Calculated properties

Compound  Case  Theory  Remark  Result
free-standing (001) slab of antipolar orthorhombic (Pbca) Hf$_{0.5}$Zr$_{0.5}$O$_2$ with 6 cation layers  top and bottom each with 2 NH instead of O per 53 Å² cell, alternating atomic layers of Hf and Zr, (hkl) in the 10.0 × 5.2 × 5.1 Å setting  r²SCAN+rVV10  not checked against measurements; the bare film is only metastable  ΔE per O → NH substitution vs. the bare slab (NH$_3$ in, H$_2$O out, negative if favorable) 1.124 eV
Pca2_1 HfO$_2$ (001) slab in vacuum (6 cation layers)  bulk polarization along c, both surfaces with 1 HF adsorbed apiece per 26 Å² cell, surface polarity assigned as cleaved  one-shot HSE06 on r²SCAN+rVV10 orbitals and geometries  not checked against measurements; the film left that phase as it relaxed, and what it became depends on the search; rough, as the bare film leaves this phase  adsorption energy per HF relative to the bare film (negative if favorable) -2.245 eV
a free-standing (001) film of 6 cation layers cut from polar orthorhombic (Pca21) ZrO2  polar axis c, at +1.5% biaxial strain, with 1 × (OH⁻ added on the positive face and H⁺ added on the negative face) per 27 Å² cell  HSE06 on r²SCAN+rVV10 geometries  not checked against measurements; rough, as the bare film leaves this phase  formation energy per pair of surface charges from the clean film and H$_2$O (negative when energetically favoured) -0.452 eV